HISS predicts that hydrogen interstitial close to the amorphous ZrO2/amorphous Al2O3 interface (d = 4.7 Å from interface 2 into a-Al2O3, bonding: 1 O (q = +1), 2 Al (q = -1)) (remark: one site in one model; its depth differs with its charge; the same calculation in HSE06 missed its lab check) has a thermodynamic charge-state transition energy (+1/-1) measured from the valence band top of amorphous ZrO2 of 4.46 eV.